Calculated properties

Hg2SiTe4 (I-42m), (101) surface, 11.1 Å film by hybrid DFT (HSE06) → calculated minimum vertical band gap 1.943 eV
InAlAs2 (P3m1) by HLE16 → calculated minimum vertical band gap 0.885 eV
Ti2La2O7, (110)-oriented slab, ~12 Å thick, indexed on the ordered crystal's axes, outermost O replaced by S by DFT (r2SCAN) → calculated minimum vertical band gap 3.432 eV
AlGaIn2Te4 (C2), (100) face, 10.5-Å-thick slab by hybrid DFT (HSE06) (remark: doubtful: the cells may differ in a second way, such as a distortion that only some of them made, so their differences needn't come from the stated change) → calculated minimum vertical band gap 0.899 eV
BiSrO2Br (P21/m), (010) face, 10.6-Å-thick slab by hybrid DFT (HSE06) → calculated minimum vertical band gap 4.202 eV
ordered SnS0.2Se0.8 (I4/mmm), (110) face, 11.8-Å-thick slab by hybrid DFT (HSE06) → calculated minimum vertical band gap 1.062 eV
ordered CdS0.5Se0.5 (Pmmn) by r²SCAN+D3(BJ)-ATM → calculated minimum vertical band gap 0.400 eV
Sn2HfS6 (C2/m), two-dimensional (2D) nanosheet, 2-layer slab by rev-vdW-DF2 → calculated minimum vertical band gap 1.303 eV
Al2S2Se (C2/m), two-dimensional (2D) nanosheet, layer count 1 by r²SCAN+D3(BJ) → calculated minimum vertical band gap 3.289 eV
Cs2RuO2Cl4 (I4/mmm), (100) surface, 14.5 Å film by hybrid DFT (HSE06) → calculated minimum vertical band gap 2.993 eV
Na3NbSe4 (I-43m) by DFT (r2SCAN) → calculated minimum vertical band gap 1.582 eV
HgCsFCl2 (P21/m), (010) face, 11.2-Å-thick slab by sX-LDA → calculated minimum vertical band gap 3.839 eV
FrScSe2 (P63/mmc), (11-20) surface, 6.0 Å film by hybrid DFT (HSE06) → calculated minimum vertical band gap 2.167 eV
CuMgAs (P3m1), (11-20) face, 4.1-Å-thick slab by DFT-PBEsol → calculated minimum vertical band gap 0.717 eV
CsLiCdO2 (P-1), (010) surface, 16.9 Å film by HSEsol → calculated minimum vertical band gap 2.612 eV
GaInNAs (R3m), (11-20) face, 9.3-Å-thick slab by HISS → calculated minimum vertical band gap 0.633 eV